Calculated properties

Q: What does optB88-vdW//r2SCAN+rVV10 give for the reaction Mo(CO)6 → Mo(CO)5* + CO on TiN(111) surface with 1 ML of NH at the lattice positions of the next N layer (0.93 nm² cell) (remark: r2SCAN+rVV10 missed its lab check on barriers; a lower path may exist)?
A: The activation energy E_a referenced to the adsorbed state is 1.22 eV and the transition-state energy relative to the separated reactants is 0.69 eV.

Task: estimate the optB88-vdW//r2SCAN+rVV10 result for the reaction Ru(chd)(CO)2* + H2 → Ru(chd)(CO)(H2)* + CO on hydroxylated monoclinic ZrO2(-111), with 4.5 bridging OH per nm², carrying the product of Ru(chd)(CO)3 → Ru(chd)(CO)2* + CO (1.33 nm² cell) (remark: not checked against measurements).
Answer: activation energy E_a referenced to the adsorbed state 1.37 eV, transition-state energy relative to the separated reactants 1.24 eV, reaction energy to the adsorbed products, relative to the separated reactants 1.06 eV, energy of the separated products relative to the separated reactants 1.42 eV and byproduct desorption energy, E_des 0.36 eV

Q: What does optB88-vdW//r2SCAN+rVV10 give for the reaction C5H14NSi* → CH2* + C4H12NSi* at a full inhibitor layer of (dimethylamino)trimethylsilane (bound by SiMe3(NMe2) → SiC5H14N* + ½ H2; 2.2 per nm²) on Ru (10-10), bare (0.92 nm² cell) (remark: r2SCAN+rVV10 missed its lab check on layers' densities and losses; its electronic state is in doubt; r2SCAN+rVV10's magnetism here may be an artefact)?
A: The activation energy barrier is 0.28 eV.

Task: estimate the optB88-vdW//r2SCAN+rVV10 result for the reaction Ru(tmm)(CO)3 → C7H5O3Ru* + H* (by C-H scission; Ru(tmm)(CO)3 = tricarbonyl(trimethylenemethane)ruthenium) on NiAl(110) (clean surface) (0.92 nm² cell) (remark: r2SCAN+rVV10 missed its lab check on barriers; a higher saddle may lie on the way; the adsorbed molecule has a nearly broken bond).
Answer: activation energy E_a referenced to the adsorbed state 0.85 eV

Q: What does HSE06-D3(BJ)//r2SCAN+rVV10 give for the reaction C5H13O3Si* + H2O → C5H14O3Si + OH* at a full inhibitor layer of trimethoxy(propyl)silane (bound by Si(nPr)(OMe)3 + H* → SiC5H13O2* + CH4O; 2.0 per nm²) on amorphous WO3 with 4.1 OH/nm² (model of the native oxide on W) (1.46 nm² cell) (remark: r2SCAN+rVV10 missed its lab check on layers' densities and losses; a higher saddle may lie on the way; one patch of a glass that a learned potential made)?
A: The activation energy E_a referenced to the adsorbed state is 1.54 eV and the transition-state energy relative to the separated reactants is 1.25 eV.

Task: estimate the rev-vdW-DF2//r2SCAN+rVV10 result for the reaction RuCpEt(CO)2 → Ru(C5H5)(CO)2* + Et* (RuCpEt(CO)2 = dicarbonyl(cyclopentadienyl)(ethyl)ruthenium) on OH-terminated disordered RuO2 layer on Ru(0001) at 3.8 OH/nm², modelling native ruthenium oxide (1.57 nm² cell) (remark: r2SCAN+rVV10 missed its lab check on barriers; its electronic state is in doubt; one patch of a glass that a learned potential made).
Answer: activation energy E_a referenced to the adsorbed state 0.82 eV and transition-state energy relative to the separated reactants 0.01 eV

Q: What does optB88-vdW//r2SCAN+rVV10 give for the reaction Hf(NEtMe)4 → Hf(NEtMe)3* + NEtMe* (with further changes of bonds; Hf(NEtMe)4 = tetrakis(ethylmethylamido)hafnium) on hydroxylated wurtzite ZnO(0001) (5.6 bridging OH/nm²) (1.08 nm² cell) (remark: r2SCAN+rVV10 missed its lab check on barriers; crowded by its periodic images; includes a rearrangement of the surface; the polar slab has an unscreened field)?
A: The activation energy E_a referenced to the adsorbed state is 0.65 eV.

Q: What does rev-vdW-DF2//r2SCAN+rVV10 give for the reaction Mo(CO)6 → Mo(CO)5* + CO on unpassivated a-HfO2 slab without adsorbates (1.19 nm² cell) (remark: r2SCAN+rVV10 missed its lab check on barriers; one patch of a glass that a learned potential made)?
A: The activation energy E_a referenced to the adsorbed state is 0.95 eV and the transition-state energy relative to the separated reactants is 0.10 eV.

Q: What does r2SCAN+rVV10 give for the reaction [C2H3O2]* + MoCl5 → Cl* + [C2H3O2]MoCl4* at a full inhibitor layer of acetic acid (bound by AcOH + OH* → C2H3O2* + H2O; 4.1 per nm²), less one molecule per cell, on OH-terminated a-MoO3 (4.1 OH/nm²) as a model for molybdenum native oxide (1.46 nm² cell) (remark: not checked against measurements; an unconfirmed saddle; one patch of a glass that a learned potential made; the reference layer relaxed to a lower form)?
A: The activation energy E_a referenced to the adsorbed state is 1.38 eV.

Task: estimate the optB88-vdW//r2SCAN+rVV10 result for the reaction N-H* + HfCl4 → N-HfCl3* + HCl on Si(100)-(2×1) with one Si–NH2 and one Si–H per dimer and all Si–NH2 sites along the same edge of the row (1.18 nm² cell) (remark: r2SCAN+rVV10 missed its lab check on barriers).
Answer: activation energy E_a referenced to the adsorbed state 1.02 eV and transition-state energy relative to the separated reactants -0.74 eV

Q: What does r2SCAN+rVV10 give for the reaction Ru(acac)3 → Ru(acac)2* + acac* (Ru(acac)3 = tris(acetylacetonato)ruthenium) on amorphous Al2O3 with 7.2 OH/nm² (2.22 nm² cell) (remark: this method missed its lab check on barriers; a lower, reacted state exists; one patch of a glass that a learned potential made; the slab has a lower form)?
A: The activation energy E_a referenced to the adsorbed state is 1.89 eV.

Task: estimate the optB88-vdW//r2SCAN+rVV10 result for the reaction HfCp(NMe2)3 → Hf(C5H5)(NMe2)2* + NMe2* (HfCp(NMe2)3 = (cyclopentadienyl)tris(dimethylamido)hafnium) on bare cubic TaN(100), distorted (1.54 nm² cell) (remark: r2SCAN+rVV10 missed its lab check on barriers; a structure isn't fully relaxed; includes a rearrangement of the surface; its electronic state is in doubt; the ideal slab's distortion is peculiar to this cell).
Answer: activation energy E_a referenced to the adsorbed state 0.53 eV

Q: What does r2SCAN+rVV10 give for the reaction MoO2Cl2 → MoO2Cl2* (in which the surface's Ge-Ge bond parts) on Ge(100)-(2×1), with one H on each dimer atom (1.28 nm² cell) (remark: this method missed its lab check on barriers)?
A: The activation energy E_a referenced to the adsorbed state is 1.36 eV and the transition-state energy relative to the separated reactants is 0.89 eV.

Task: estimate the optB88-vdW//r2SCAN+rVV10 result for the reaction Ru(C5H5)(CO)2* + H2 → RuH(C5H5)(CO)2* + H* (with that H on an atom that held the fragment, and then RuC7H6O2 leaves to the gas) on O-Ru(C5H5)(CO)2*-bearing amorphous Ta2O5 (4.7 OH per nm²) from O-H* + Ru(C5H5)(C2H5)(CO)2 → O-Ru(C5H5)(CO)2* + C2H6 (1.27 nm² cell) (remark: not checked against measurements; one patch of a glass that a learned potential made; the slab has a lower form).
Answer: activation energy E_a referenced to the adsorbed state 1.27 eV, transition-state energy relative to the separated reactants 1.17 eV, reaction energy to the adsorbed products, relative to the separated reactants -0.38 eV, energy of the separated products relative to the separated reactants 0.76 eV and byproduct desorption energy, E_des 1.14 eV

Q: What does ωB97M-V//r2SCAN+rVV10 give for the reaction N-H* + Cu(dmap)2 → N-Cu(dmap)* + Hdmap (Cu(dmap)2 = bis(1-dimethylamino-2-propoxo)copper) on amorphous Si3N4, surface groups: 4.3 NH2/nm² + 4.3 NH/nm² (2.33 nm² cell) (remark: r2SCAN+rVV10 missed its lab check on barriers; its edge-sharing tetrahedra may be unusually reactive; one patch of a glass that a learned potential made; the slab has a lower form)?
A: The activation energy E_a referenced to the adsorbed state is 0.73 eV and the transition-state energy relative to the separated reactants is -0.71 eV.

Task: estimate the rev-vdW-DF2//r2SCAN+rVV10 result for the reaction Hf(MeCp)2Me2 → Hf(MeCp)Me2* + MeCp* (Hf(MeCp)2Me2 = dimethylbis(methylcyclopentadienyl)hafnium) on bare Mo(110) (1.12 nm² cell) (remark: r2SCAN+rVV10 missed its lab check on barriers; a higher saddle may lie on the way; crowded by its periodic images; the adsorbed molecule has a nearly broken bond; the saddle covers only part of the step; the saddle may be that of another motion).
Answer: activation energy E_a referenced to the adsorbed state 0.06 eV

Q: What does HSE06-D3(BJ)//r2SCAN+rVV10 give for the reaction O-H* + Ru(PhEt)(Et-chd) → O-Ru(Et-chd)(PhEt·H)* (Ru(PhEt)(Et-chd) = (1-ethyl-1,4-cyclohexadiene)(ethylbenzene)ruthenium) on amorphous InGaZnO4 with 6.9 OH per nm² (1.16 nm² cell) (remark: r2SCAN+rVV10 missed its lab check on barriers; a higher saddle may lie on the way; a lower path may exist; an unconfirmed saddle; crowded by its periodic images; one patch of a glass that a learned potential made; the slab has a lower form)?
A: The activation energy E_a referenced to the adsorbed state is 1.62 eV and the transition-state energy relative to the separated reactants is 0.28 eV.

Q: What does HSE06-D3(BJ)//r2SCAN+rVV10 give for the reaction Ru(cymene)(chd·H)* + H2 → Ru(chd·H)(H2)* + cymene (with further changes of bonds) on a-SiO2 (4.1 OH nm⁻²) bearing O-Ru(cymene)(chd·H)* from O-H* + Ru(cymene)(chd) → O-Ru(cymene)(chd·H)* (1.45 nm² cell) (remark: not checked against measurements; a lower path may exist; one patch of a glass that a learned potential made; the precursor's own reaction is doubtful; the saddle covers only part of the step; the slab has a lower form)?
A: The activation energy E_a referenced to the adsorbed state is 1.30 eV and the transition-state energy relative to the separated reactants is 1.14 eV.

Q: What does RPBE//r2SCAN+rVV10 give for the reaction C11H26NSi* + H2O → C11H27NSi + OH* at a full inhibitor layer of (dimethylamino)dimethyl(octyl)silane (bound by SiMe2(nOct)(NMe2) → SiC11H26N* + CH3*; 1.3 per nm²) on W (110), bare (1.48 nm² cell) (remark: r2SCAN+rVV10 missed its lab check on layers' densities and losses; crowded by its periodic images; the products lie above the transition state)?
A: The activation energy E_a referenced to the adsorbed state is 0.29 eV and the transition-state energy relative to the separated reactants is 0.67 eV.

Q: What does r2SCAN+rVV10 give for the reaction RuCpEt(CO)2 → C9H9O2Ru* + H* (by C-H scission; RuCpEt(CO)2 = dicarbonyl(cyclopentadienyl)(ethyl)ruthenium) on OH-covered wurtzite CoO(0001) (5.7 bridging OH/nm²) as a model for the native oxide on Co (1.40 nm² cell) (remark: this method missed its lab check on barriers; a lower path may exist)?
A: The activation energy E_a referenced to the adsorbed state is 1.26 eV and the transition-state energy relative to the separated reactants is 0.39 eV.

Task: estimate the r2SCAN+rVV10 result for the reaction MoCl5 → MoCl4* + Cl* (opening one of the surface's Si-Ge bonds) on Si0.5Ge0.5(100), with OH on each dimer's Si and H on its Ge, on alternate sides of the row (1.22 nm² cell) (remark: this method missed its lab check on barriers; one random arrangement of the alloy).
Answer: activation energy E_a referenced to the adsorbed state 1.06 eV and transition-state energy relative to the separated reactants -0.60 eV

Task: estimate the RPBE//r2SCAN+rVV10 result for the reaction C4H9S* → C4H9* + S* at a full inhibitor layer of butanethiol (bound by BuSH → C4H9S* + H*; 3.6 per nm²) on bare CoSi2(111), ending in a Si-Co-Si trilayer (1.10 nm² cell) (remark: r2SCAN+rVV10 missed its lab check on layers' densities and losses).
Answer: activation energy barrier 1.36 eV

Task: estimate the rev-vdW-DF2//r2SCAN+rVV10 result for the reaction Co(CO)3(NO) → O* + C3CoNO3* on Co (0001), bare (0.84 nm² cell) (remark: r2SCAN+rVV10 missed its lab check on barriers).
Answer: activation energy E_a referenced to the adsorbed state 0.56 eV and transition-state energy relative to the separated reactants -2.01 eV

Task: estimate the rev-vdW-DF2//r2SCAN+rVV10 result for the reaction Ru(EtCp)* + H2 → RuH(EtCp)* + H* (with that H on an atom that held the fragment) on Ru(EtCp)(NC4H4)-exposed amorphous TiO2 (4.1 OH·nm⁻²) carrying O-Ru(EtCp)* from reaction with O-H*, with pyrrole released (1.46 nm² cell) (remark: not checked against measurements; one patch of a glass that a learned potential made).
Answer: activation energy E_a referenced to the adsorbed state 1.23 eV and transition-state energy relative to the separated reactants 1.04 eV